First-principles data

| Compound | System | Functional | Remark | Shortest edge of the pseudocubic cell [Å] | Middle edge of the pseudocubic cell [Å] | Longest edge of the pseudocubic cell [Å] |
|---|---|---|---|---|---|---|
| monoclinic (P21/c) HfO2 with Li on 6.25% of the cation sites and compensating vacancies on 4.69% of the O sites | stress-free, one quasi-random Hf30Li2O61 cell | r2SCAN meta-GGA | not checked against measurements | 5.123 | 5.150 | 5.298 |